| formula | space group | case | theory | remark | result | experimental value |
|---|---|---|---|---|---|---|
| In4AsP3 | Pmn21 | (210) surface | r²SCAN+rVV10 | - | surface energy σ 0.71 J/m² | - |
| Sn3O2F2 | Cmc21 | - | r²SCAN | - | bulk modulus B 19 GPa | - |
| Mn2ZnC | P63/mmc | - | r²SCAN | - | bulk modulus B 141 GPa | - |
| monoclinic SrZn15S16 | Pm | - | r²SCANh | - | magnetization M 0.00 μ_B/atom | - |
| Ga17As15 | I-43m | (110) surface | RPBE | relaxed again to a volume 9% larger than its try's | E_ads(H) from RPBE 0.37 eV | - |
| (0001)-oriented rhombohedral Hg4Zr9N6 surface | R-3m | - | r²SCAN | - | surface energy σ 0.82 J/m² | - |
| Co4Ga3Ge | Im-3m | (110) surface, slab: large | r²SCAN | - | ΔE_H* (r2SCAN) -0.39 eV; ΔE_ads(CH3) at the r²SCAN level 0.80 eV; atomic hydrogen adsorption energy minus CH3 adsorption energy from the r²SCAN meta-GGA -1.19 eV | - |
| monoclinic InSbO2F4 | P2_1/c | - | r²SCAN+rVV10 | - | atomic volume 12.8 A^3/atom | - |
| β-TeO2 | Pbca | - | r²SCAN+D4 | - | magnetization M 0.00 μ_B/atom | - |
| (001)-oriented monoclinic Tl2ThTe3 surface | C2/m | - | r²SCAN | - | ionization potential 4.42 eV | - |
| tetragonal CoNi | P4/nmm | - | r²SCAN | - | elastic shear modulus 109 GPa; Young's modulus 282 GPa | CoNi (fcc, Fm-3m): shear modulus 69.6 GPa, Young's modulus 183.4 GPa (tensile test) |
| Ba2Cu2O3 | C2/m | - | r²SCAN | - | calculated density 5.05 g/cm3; energy relative to the most stable decomposition products 41 meV/atom; cohesive energy per atom 4.75 eV atom⁻¹ | - |